Calculated properties

Bi6MoO12 in R-3
functional: r²SCAN
average electron effective mass: 1.30 m_e